Calculated properties

Cr₂MnB₂ [No. 127] by DFT-r2SCAN -> shear modulus 209 GPa, Young's modulus 484 GPa, Poisson ratio 0.16, density 6.68 g/cm³, hydrostatic bulk modulus 237 GPa, universal anisotropy index 0.10
Rb₄CdU₃O₁₂ [No. 229] by DFT-r2SCAN -> electron density of states mass 20 m_e, effective density of conduction states at 300 K 2.3e+21 per cm³, distance to the next conduction band 0.00 eV, hole mass 2.4 m_e, hole density of states mass 11 m_e, effective density of valence states at 300 K 9.1e+20 per cm³
Mn₄Ir₇Ge₆ [No. 229] by DFT-r2SCAN -> quadrupole coupling size (Ge) 39.9 MHz, highest NQR line (Ge) 6.65 MHz
CuMgF6 [R-3] by DFT-r2SCAN -> nearest neighbours (Cu–F) 1.82 Å, nearest neighbours (Mg–F) 1.99 Å
Ni5Ga6 [Immm] by DFT-r2SCAN -> elastic constant (C44) 92.0 GPa, elastic constant (C55) 41.2 GPa, elastic constant (C66) 86.9 GPa
Ni3Pt4 [R3] by DFT-r2SCAN -> log moment slope with log volume 0.53, hydrostatic bulk modulus 217 GPa
Mn₃Ir [No. 123] by DFT-r2SCAN -> nearest neighbours (Mn–Mn) 2.64 Å, nearest neighbours (Mn–Ir) 2.65 Å
NaNiZr₂F₁₁ [No. 12] by DFT-HSE06 -> calculated least direct gap 6.55 eV
FeNi₂RhN [No. 123] by DFT-HSE06 -> calculated band gap 0.00 eV
Ba₂MgNpS₅ [No. 36] by r²SCAN+rVV10 -> volume 26.4 Å³/atom
Sc₂ZnS [No. 63] by DFT-r2SCAN -> calculated band gap 0.00 eV
Mg2Co3Ga4 [Fmmm] by DFT-r2SCAN -> resistivity times mean free path along worst axis 27.6 ×10⁻¹⁶ Ω m²